Simulation summary

Calculations on Y<sub>2</sub>Sc<sub>3</sub>N<sub>5</sub> in Immm, No. 71 with r²SCAN yield an E<sub>f</sub> of -2.05 eV/atom. Calculations on NbTi<sub>2</sub>MoN<sub>4</sub> in P2/m, No. 10 with GGA-PBEsol yield an E<sub>f</sub> of -1.39 eV/atom. With PET-MAD-S 1.6 (machine-learned potential), we obtain for Pb<sub>4</sub>SSe<sub>3</sub> in P4/mmm, No. 123 (remark: doubtful: it includes the strain energy of another functional's geometry) an E<sub>f</sub> of -0.68 eV/atom. With revPBE, we obtain for TiZrBa<sub>2</sub>O<sub>6</sub> in Fm-3m, No. 225 (remark: doubtful: it includes the strain energy of another functional's geometry) an E<sub>f</sub> of -3.00 eV/atom. With PBEsol+D3(BJ), we obtain for InB3N2P2 in Pmm2 an E<sub>f</sub> of 0.22 eV/atom. With PET-OMat-S (machine-learned potential), we obtain for hexagonal VReS2Te2 in #187 (remark: doubtful: it includes the strain energy of another functional's geometry) an E<sub>f</sub> of -0.22 eV/atom. Calculations on Ru<sub>3</sub>PbO<sub>8</sub> in Cmmm, No. 65 with r²SCAN (remark: doubtful: it includes the strain energy of another functional's geometry) yield an E<sub>f</sub> of -1.12 eV/atom. With r²SCAN, we obtain for rock-salt SrTe in Fm-3m an E<sub>f</sub> of -2.04 eV/atom. Calculations on NbPI in P-6m2 with PBE+D3(BJ) yield an E<sub>f</sub> of -0.39 eV/atom. Calculations on Sn<sub>4</sub>NF<sub>4</sub>Cl in Cm, No. 8 with r2SCAN+rVV10+SOC (remark: doubtful: it includes the strain energy of another functional's geometry) yield an E<sub>f</sub> of -1.52 eV/atom. Calculations on VHI in P6<sub>3</sub>/mmc, No. 194 with MS2 (remark: doubtful: it includes the strain energy of another functional's geometry) yield an E<sub>f</sub> of -0.06 eV/atom. Calculations on Ni<sub>2</sub>GeTi in Pmmn, No. 59 with MACE-MPA-0 (machine-learned potential) yield an E<sub>f</sub> of -0.51 eV/atom. With optB88-vdW, we obtain for SbScSe<sub>2</sub>Te in R3m, No. 160 an E<sub>f</sub> of -0.86 eV/atom. Calculations on AlInSc<sub>3</sub>N<sub>5</sub> in Imm2, No. 44 with LDA (remark: doubtful: it includes the strain energy of another functional's geometry) yield an E<sub>f</sub> of -1.67 eV/atom. Calculations on Pb<sub>2</sub>W in P6<sub>2</sub>22, No. 180 with TPSS (remark: doubtful: it includes the strain energy of another functional's geometry) yield an E<sub>f</sub> of 1.08 eV/atom. Calculations on Al<sub>3</sub>CuNiRu in Amm2, No. 38 with SCAN (remark: doubtful: it includes the strain energy of another functional's geometry) yield an E<sub>f</sub> of -0.71 eV/atom.